Calculations on a single Cu adatom on the Ru(0001) surface whose outermost layer is one-quarter Mg with transition-state theory on PBEsol (remark: not checked against measurements; the added element's arrangement is assumed) yield a rate per path of hopping in the easiest direction (25 °C) of 9.5 s⁻¹, a rate per path of hopping in the easiest direction (100 °C) of 1900 s⁻¹, a rate per path of hopping in the easiest direction (250 °C) of 830000 s⁻¹ and a rate per path of hopping in the easiest direction (400 °C) of 2.4e+07 s⁻¹. Calculations on a single W atom adsorbed on a pseudomorphic Pd single layer on W(110) with transition-state theory on RPBE with r²SCAN+rVV10's prefactor (remark: not checked against measurements; the added element's arrangement is assumed) yield a rate per path of hopping in the easiest direction (25 °C) of 29 s⁻¹, a rate per path of hopping in the easiest direction (100 °C) of 5300 s⁻¹, a rate per path of hopping in the easiest direction (250 °C) of 2e+06 s⁻¹ and a rate per path of hopping in the easiest direction (400 °C) of 5.5e+07 s⁻¹. Calculations on a single Ru adatom on Cu(111) with Pt in a quarter of its top layer with transition-state theory on r²SCAN+rVV10 (remark: not checked against measurements; the added element's arrangement is assumed; only a scale, as the barrier is under 3 kT) yield a rate per path of hopping in the easiest direction (400 °C) of 2e+11 s⁻¹. Calculations on a H monomer on Co(0001) with transition-state theory on r²SCAN+rVV10 with RPBE's prefactor (remark: this method missed its lab check on barriers) yield a rate per path of hopping in the easiest direction (25 °C) of 1.9e+10 s⁻¹, a rate per path of hopping in the easiest direction (100 °C) of 7.5e+10 s⁻¹, a rate per path of hopping in the easiest direction (250 °C) of 3.5e+11 s⁻¹ and a rate per path of hopping in the easiest direction (400 °C) of 8.5e+11 s⁻¹. With transition-state theory on PBEsol with r²SCAN+rVV10's prefactor, we obtain for a lone Ru adatom on 3% biaxially compressed Mo(110) (remark: not checked against measurements) a rate per path of hopping in the easiest direction (25 °C) of 0.15 s⁻¹, a rate per path of hopping in the easiest direction (100 °C) of 65 s⁻¹, a rate per path of hopping in the easiest direction (250 °C) of 69000 s⁻¹ and a rate per path of hopping in the easiest direction (400 °C) of 3.3e+06 s⁻¹.